Simulation summary

crystal & symmetry & case & expt. & method & remark & result \\
\hline
MgSnAs2 & R3m & - & - & DFT (PBEsol) & - & cell volume per atom 27.5 Å³ per atom \\
face-centered cubic gold & - & (001) face, 10.2 Å thick layer & Au (Fm-3m): mean surface energy 1.4 J/m² (solid-vapor) & RPBE & doubtful: it includes the strain energy of another functional's geometry & specific surface energy 0.55 J m-2 \\
Si$_7$C & P$\bar{4}$3m, cubic & Ge on the Si site (next to 1 C), site fraction 1/28 & - & LAK & - & DOS near E$_F$ (about ±0.4 eV) 0.025 states/eV per atom \\
ZrMoTe$_8$ & P422, tetragonal & (100) face, 6.5 Å thick layer & - & DFT (PBE) & - & work function φ 4.59 eV \\
InGaSe$_3$ & R3m, rhombohedral & nanosheet, number of layers: 1 & - & DFT (LDA) & doubtful: it includes the strain energy of another functional's geometry & formation energy per atom -0.48 eV/atom \\
TaN & - & (11-20) film, about 7 Å thick, with W for the outermost Ta & - & DFT (LDA) & - & DOS near E$_F$ (about ±0.2 eV) 0.477 states/eV per atom \\
In$_5$GaP$_5$Sb & P3m1, trigonal & Si on the Ga site, site fraction 1/4 & - & DFT (PBE) & - & unit cell dimension a 4.244 Å; c lattice constant 20.80 Å; mean dopant–neighbour distance over the 4 closest atoms 2.391 Å; ΔV/V (per-atom volumes) -0.077 % \\
Co2Ni3 & Immm & (001) surface, 12.2 Å film & - & MEAM (force field) & - & specific surface energy 2.04 J m-2 \\
trigonal Se & P3221 & neutral Se vacancy, 27-atom cell, from the pure elements & - & PET-OMat-S+D3(BJ) (machine-learned potential) & - & E$_{form}$ 1.18 eV \\
cristobalite-like boron orthophosphate & - & Si on the B site, site fraction 1/5 & - & vdW-DF-cx & - & computed maximum bandgap in the neighbourhood of the Fermi energy 5.520 eV; computed electronic gap between occupied and empty levels 0.145 eV \\
ordered Hf$_{0.5}$Ti$_{0.5}$S$_2$ & P$\bar{3}$m1, trigonal & - & - & PBE+D3(BJ) & - & unit cell dimension a 3.503 Å; c lattice constant 11.28 Å; density ρ 4.912 g/cm3; nearest-neighbor distance averaged over all atoms 2.480 Å; average distance d$_{avg}$ from Ti to the 6 nearest atoms 2.441 Å \\
β-Ga2O3 & C2/m & (100) surface, 17.9 Å film & - & DFT (PBEsol) & - & IP 7.08 eV \\
MgCdHgTe$_3$ & P3m1, trigonal & Cl on the Te site (next to 4 Mg), site fraction 1/24 & - & DFT (PBEsol) & - & unit cell dimension a 4.586 Å; c lattice constant 22.27 Å; mean dopant–neighbour distance over the 4 closest atoms 2.982 Å; ΔV/V (per-atom volumes) -1.006 % \\
ordered Zr$_{0.5}$Ti$_{0.5}$Si$_2$ & Amm2, orthorhombic & (010) face, 7.2 Å thick layer & - & RPBE & - & DOS near E$_F$ (about ±0.2 eV) 0.616 states/eV per atom \\
AgTeSe2 & I4/mmm & - & - & MACE-MPA-0 (machine-learned potential) & - & cell volume per atom 24.0 Å³ per atom \\
Li3AuH4O4 & Cm & sheet, 2 layers & - & DFT (LDA) & doubtful & IP 4.22 eV \\
rhodium ditelluride & Pa$\bar{3}$, cubic & P on the Te site, site fraction 1/16 & - & DFT (r2SCAN) & - & unit cell dimension a 6.453 Å; mean dopant–neighbour distance over the 4 closest atoms 2.513 Å; ΔV/V (per-atom volumes) -2.242 % \\
MgCdZn$_2$S$_4$ & P3m1, trigonal & (11$\bar{2}$0) face, 9.8 Å thick layer & - & HSE06@PBE & - & computed minimum vertical band gap 3.365 eV \\
TiPt$_3$SSe$_7$ & Pm, monoclinic & neutral S antisite on the Pt site (next to 2 S and 4 Se), 24-atom cell, μ$_i$ = μ$_i$(pure element) & - & DFT (PBE) & doubtful: it includes the strain energy of another functional's geometry & E$_{form}$ 2.13 eV \\
Y$_3$Sc$_2$InN$_6$ & P2/m, monoclinic & - & - & hybrid DFT (HSE06) & - & computed VBM–CBM gap 1.60 eV \\
VCoNiSi$_3$ & R3m, rhombohedral & - & - & MACE-MPA-0 (machine-learned potential) & - & lowest zone-center optical phonon frequency (negative if imaginary) 112.9 cm^-1 \\
BaRhAgAs$_2$ & I$\bar{4}$m2, tetragonal & - & - & DFT (PBE) & - & formation energy per atom -0.52 eV/atom \\
ordered PbS$_{0.5}$Se$_{0.5}$ & P3m1, trigonal & (11$\bar{2}$0) face, 6.3 Å thick layer & - & DFT (PBEsol) & - & nearest-neighbor distance averaged over all atoms 2.680 Å; extent of the slab's atomic coordinates along the surface normal 4.209 Å; minimum nearest-neighbour distance 2.519 Å \\
ordered ZrAs$_{1.5}$P$_{0.5}$ & Pm, monoclinic & neutral vacant As site (site 5 of 6), 24-atom cell, μ$_i$ = μ$_i$(pure element) & - & DFT (PBE) & - & E$_{form}$ 2.28 eV \\